Calculated properties

Compound	Symmetry	Case	Functional	Remark	Result
Zr2Ir(211) surface	I4/mcm, tetragonal	-	DFT (r2SCAN)	-	workfunction 3.94 eV
Ba3TiO5	I4/mcm	-	DFT (r2SCAN)	-	net magnetic moment μ 0.00 μB/atom
monoclinic Cr3Te4	-	double counting: fixed, kelvin: 600	r²SCAN+DMFT at 600 K with a fixed double counting	-	minimum of the magnetic-ion character at the VBM and at the CBM (DMFT, 0 if gapless or if the gap is set by a wide band) 0.00 %
Ag2HgGeSe3S(11-1) surface	Cm, monoclinic	-	r²SCAN+rVV10	perhaps lowered by a distortion	surface energy σ 0.41 J m⁻²